DFT results

- WMoTeS3, sheet: DFT (PBEsol) avg. NN distance r_NN 2.456 Å, vertical distance between the top and bottom atoms 3.483 Å, cell length a 3.184 Å, length of lattice vector b 5.897 Å, average nearest-neighbor distance around Te (CN = 3) 2.818 Å, average nearest-neighbor distance around S (CN = 3) 2.415 Å